Computed values

r²SCAN+D3(BJ) gives TaNbO<sub>2</sub>Br<sub>4</sub>I<sub>2</sub> (space group Cm) a calculated band gap of 1.17 eV.